First-principles data

- the reaction CH3CH(CH2)O* → CH3CH(CH)O* + H* on Si/Ti-terminated C54-TiSi2(131) (axes a < b < c): harmonic transition-state theory on rev-vdW-DF2 (remark: this method missed its lab check on barriers) log10 of the forward rate constant in s⁻¹ (200 °C) 4.6, log10 of the forward rate constant in s⁻¹ (300 °C) 6.1, log10 of the forward rate constant in s⁻¹ (400 °C) 7.1, log10 of the backward rate constant in s⁻¹ (300 °C, per site at unit coverages) 8.3
- a free-standing (110) film of 6 cation layers cut from tetragonal (P42/nmc) Hf0.5Zr0.5O2, indexed on a 3.6 × 3.6 × 5.2 Å cell, Hf and Zr in alternate planes, 1×2 cell, bare, held to its symmetry: LDA on r2SCAN+rVV10 geometries (remark: not checked against measurements; keeps its phase only while its symmetry is held) surface energy (mean of both faces) 2.01 J/m2, energy relative to the bulk monoclinic (P21/c) phase 634.1 meV per cation, magnitude of the difference between its faces' vacuum levels 0.00 eV